Computed values

low-density SiO2 glass, reaction Si-O + HCl → Si-Cl + H-O of one molecule with one Si-O bond, minimum from a search over such bonds | rev-vdW-DF2 on r²SCAN+rVV10 geometries (remark: barely checked against measurements; the glass is a bond-switching model; probably about 0.2 eV too low, to judge by coupled cluster on molecules; the attacked bond doesn't fully break) | TS energy (relative to the isolated molecule and bare glass) 0.55 eV